## 4H-silicon carbide, P(Si)-Cᵢ, 4H polytype, charge 0, spin 1/2, on the hexagonal site of Si, about Cs symmetry, nucleus: C with 1 P at 1.80 Å and 3 Si at 1.88 to 1.93 Å, 2.84 Å from the atom with the most spin, mean of 2 alike
r2SCAN on HSE06 geometries results
net spin on the atom (in its Voronoi cell): 0.031 electrons

## gaseous PH2(NH2)
PBE0-D3(BJ) results
dipole moment: 1.60 D
HOMO energy: -7.28 eV
calculated HOMO-LUMO gap: 6.81 eV
zero-point energy: 115.2 kJ/mol
standard entropy at 298 K: 259 J/(mol K)
harmonic wavenumber of the strongest infrared band: 473 cm-1

## SiH₃N(C(CH₃)(NCH₃))(CH₃)* → SiH₂N(C(CH₃)(NCH₃))(CH₃)* + H* on the Ru(101̄1) surface
harmonic transition-state theory on RPBE//rev-vdW-DF2 results
remark: it probably has a faster way to split; no saddle, as the path falls straight to the products; a reactant or product has no intact minimum
log10 of the backward rate constant in s⁻¹ (300 °C, per site at unit coverages): 6.3

## amorphous ternary oxide containing indium and gallium in a mole ratio of 3 to 1, Ga atom (bonded to 5 O; 2.75 Å from the defect) at an O vacancy (charge +2; the missing O was bonded to 1 In and 2 Ga; nearest metals Ga at 2.1 Å, In at 2.3 Å, Ga at 2.8 Å, In at 3.4 Å and Ga at 3.4 Å)
r2SCAN meta-GGA results
remark: not checked against measurements; a learned potential made the glass; includes a lasting rearrangement of the glass; without the cell's charged background, about 0.2 eV higher per unit of positive charge; with the core hole its sign may differ
initial-state Ga 1s binding-energy shift (relative to its element's mean in the defect-free film): -0.06 eV
initial-state Ga 1s binding-energy shift (relative to the same atom without the defect): 0.26 eV

## silicon, Sc(Si), charge +1, atom: Sc with 9 Si at 2.57 to 3.18 Å, part of the defect
HSE06 ΔSCF on r2SCAN geometries results
remark: such values missed their lab check, which had only other elements; one k-point can split like atoms by about 0.3 eV
core-level Sc 2p binding-energy shift (relative to Sc on Si's site at charge -1): 0.95 eV

## gaseous PH2(SiH3)⁺, doublet, cation of: (silyl)phosphine
ωB97X-D3(BJ) results
zero-point energy: 1.138 eV
lowest harmonic wavenumber: 113 cm-1
highest harmonic wavenumber: 2560 cm-1

## AlN (wurtzite), Gd content 16.7% of cation sites, (0001) film with εxx = εyy = +2% in the film plane, one Al₄₀Gd₈N₄₈ SQS supercell, all dipoles reversed together via the layered hexagonal structure
DFT (PBEsol) results
remark: not checked against measurements
switching barrier: 268.0 meV per formula unit
energy of the reversed state relative to the start, with the dopants left in place: 4.3 meV per formula unit

## a-InGaZnO₄ cooled at a rate of 270 × 10¹² K/s, O atom (bonded to 1 In and 2 Ga at 1.87 to 2.20 Å), melt-quench model no. 2, without defects
HSE06 on r2SCAN geometries results
remark: such values missed their lab check; a learned potential made the glass
quadrupole coupling C_Q of ¹⁷O: 5.73 MHz

## SiCl2 adsorbed on Si-terminated NiSi2(111)
r2SCAN+rVV10//rev-vdW-DF2 results
remark: the same calculation in rev-vdW-DF2 missed its lab check on binding energies
harmonic free energy of adsorption at 10 Pa (200 °C): -0.73 eV
harmonic free energy of adsorption at 10 Pa (300 °C): -0.47 eV
harmonic free energy of adsorption at 10 Pa (400 °C): -0.22 eV

## gaseous Ge(EtCp)2
ωB97M-V//PBE0-D3(BJ) results
ground-state spin multiplicity: 1

## Si4O5N2 on Si(001), O atom (bonded to 2 Si at 1.67 to 1.70 Å with an angle of 151°; 1.4 Å from the defect's centre; 0.1 Å into the Si from the interface) at a Si vacancy (charge 0; 0.6 Å into the Si from the interface) in a stack
HSE06 ΔSCF results
remark: atoms' shifts narrowly missed their lab check; one small model of the interface; atoms move off their sites
core-level O 1s binding-energy shift (relative to the same atom without the defect): -0.11 eV

## tungsten disilicide (I4/mmm), brittle cleavage parallel to the (100) crystallographic plane, C11b, stepped fracture surface modeled in a 3.21 Å by 15.60 Å cell
PBEsol on rescaled r2SCAN geometries results
remark: not checked against measurements
relaxed work of separation (both faces together, for the lowest structure found in r2SCAN): 5.61 J/m²

## Au_6/α-cristobalite SiO₂(101) with 4.9 single Si–OH groups per nm², non-reacted adsorption configuration
HSE06+D3(BJ)//r2SCAN+rVV10 results
remark: the same calculation in r2SCAN+rVV10 missed its lab check; the flat form isn't level
energy of the heaped or upright form less the flat-lying form: -0.43 eV

## OH- and NH-terminated β-Si₃N₄(0001) (6.0 OH/nm², 6.0 NH/nm²), reaction O-[C3H9Si]* + Ru(EtCp)2 → O-Ru(EtCp)* + [C3H9Si]EtCp (Ru(EtCp)2 = bis(ethylcyclopentadienyl)ruthenium) at a full inhibitor layer of (dimethylamino)trimethylsilane (bound by SiMe3(NMe2) + H* → SiC3H9* + C2H7N; 2.0 per nm²), slab cell with a surface area of 1.50 nm²
optB88-vdW//r2SCAN+rVV10 results
remark: not checked against measurements; from a constrained structure, not a true saddle; the slab has a lower form
transition-state energy (relative to the separated reactants): 4.38 eV
activation barrier (from the adsorbed state): 5.23 eV

## C₂H₂ adsorbed on the Al/Sc termination of Al₃Sc(111)
rev-vdW-DF2 results
zero-point energy change on adsorption: 0.07 eV
net Bader charge on the adsorbate: -1.63 e
work function change on adsorption (one adsorbate per 1.16 nm²): -0.11 eV
highest harmonic wavenumber of the adsorbate: 2973 cm-1

## amorphous TiO₂ with 4.1 OH/nm², reaction HfI4 → HfI3* + I*, slab cell with a surface area of 1.46 nm²
ωB97M-V//r2SCAN+rVV10 results
remark: r2SCAN+rVV10 missed its lab check on barriers; one patch of a glass that a learned potential made
activation barrier (from the adsorbed state): 0.95 eV
transition-state energy (relative to the separated reactants): -1.50 eV

## O₂/C54-TiSi₂(001) adsorption system with a bare substrate, coverage 0.64 per nm², reacted: split into 2 × O (on Si and Ti), 1 O-O bond opened
RPBE results
remark: not checked against measurements; the thin slab distorts; the surface is metastable, as it has a lower form; other products may be lower
reactive adsorption energy from the gas (negative if exothermic): -7.11 eV

## the gas-phase reaction SiPh(NMe2)3 → Si(NMe2)3 + Ph
r2SCAN-D4//PBE0-D3(BJ) results
remark: not checked against measurements
bond dissociation enthalpy at 298 K: 392.4 kJ/mol

## CCHCH₂CCCHC(ads) on Ir(111)
rev-vdW-DF2 results
shortest bond from adsorbate C to surface Ir: 1.99 Å
longest C-C bond length within the adsorbate: 1.53 Å

## bare W(110), reaction [C5H7O2]* + MoOF4 → F* + [C5H7O2]MoOF3* at a full inhibitor layer of acetylacetone (enol) (bound by Hacac → C5H7O2* + ½ H2; 2.7 per nm²), 1.48 nm² cell, gas at 10 Pa
transition-state theory on r2SCAN+rVV10 results
remark: not checked against measurements; an unconfirmed saddle; the adsorbed precursor is ionized, so this holds only at about one per cell; with estimated vibrations
log10 of the prefactor of the reaction from the adsorbed state in s⁻¹ (400 °C): 10.7
log10 of the rate constant of the reaction from the adsorbed state in s⁻¹ (400 °C): 6.3

## the gas-phase dissociative ionization e⁻ + Ru(PhEt) → Ru + PhEt⁺ + 2 e⁻, PhEt: ethylbenzene
PBE0-D3(BJ)//ωB97X-D3(BJ) results
remark: not checked against measurements; an atom's spin-orbit lowering may be too small
thermochemical threshold energy at 0 K: 10.30 eV

## monoclinic zirconia, orientationally averaged
PBEsol (partly with r2SCAN force constants) + Boltzmann transport (3- and 4-phonon and isotope scattering) results
remark: not checked against measurements; the host's anharmonic force constants fit less well than usual
lattice thermal conductivity at 200 K: 17.6 W/(m K)
lattice thermal conductivity at 300 K: 10.7 W/(m K)
lattice thermal conductivity at 400 K: 7.89 W/(m K)
lattice thermal conductivity at 600 K: 5.37 W/(m K)
lab value: thermal conductivity 7.1 W/(m K) (monoclinic, ceramic, 298 K)

## gas-phase reaction ZnMe(OH) → Zn(OH) + Me
PBE0-D3(BJ) results
remark: the same calculation in ωB97M-V missed its lab check
bond dissociation enthalpy at 298 K: 307.0 kJ/mol
reaction entropy at 298 K and 1 bar: 138 J/(mol K)

## LaRe₂Si₂ (Imma), r2SCAN-optimized geometry with lattice parameters a < b < c
r2SCAN meta-GGA results
ballistic conductance per area (across the (111) plane): 0.273 ×10¹⁵ S/m²